First-principles data

Task: estimate the binary-encounter-Bethe (BEB) theory on G0W0 levels//ωB97X-D3(BJ) result for gaseous ScCp3 (name: tris(cyclopentadienyl)scandium) (remark: not checked against measurements).
Answer: peak total electron-impact ionisation cross-section 41.4 Å² and electron energy E$_{max}$ at peak ionization cross section 70 eV

Q: What does DFT-PBEsol give for Ta$_{54}$Si$_{36}$N$_{10}$ as a non-crystalline solid (formed by rapid cooling of the melt) (remark: a learned potential made the glass)?
A: The DOS at E$_F$ is 0.48 states/(eV atom).

Task: estimate the r2SCAN+rVV10 result for antipolar orthorhombic (Pbca) ZrO2 with Al on 12.5% of the cation sites and W on 6.25% of the cation sites (stress-free, one quasi-random Zr26Al4W2O64 cell) (remark: not checked against measurements).
Answer: shortest pseudocubic lattice parameter 4.974 angstrom, length of the middle pseudocubic axis 5.040 angstrom and long-axis lattice parameter of the pseudocubic cell 5.201 angstrom

Task: estimate the DFT (r2SCAN) result for the Hf-Hf pair (Hf$_{Si}$–Hf$_{Si}$) in β-Si$_3$N$_4$ (net charge -2 e) (remark: such values missed their lab check).
Answer: Si 2p initial-state CLS (binding-energy scale, perfect-crystal reference) of one atom at a distance of 4.0 Å from the defect centre -0.88 eV, Si 2p initial-state CLS (binding-energy scale, perfect-crystal reference) of one atom at a distance of 4.1 Å from the defect centre -1.49 eV and N 1s initial-state CLS (binding-energy scale, perfect-crystal reference) of one atom at a distance of 4.2 Å from the defect centre -0.50 eV